Crystal & System & Theory & Shortest Ca-H distance [Å] \\
\hline
one Ca adatom on free-standing graphene with a H-saturated four-atom hole (one C and its three neighbours removed), one H per each of 6 edge atoms & relaxed adsorption geometry & r2SCAN+rVV10 & 2.39 \\